Computed values

alpha-Ta2C (space group P-3m1) by LDA -> average DOS within approximately ±0.2 eV of the Fermi level 0.249 states/eV per atom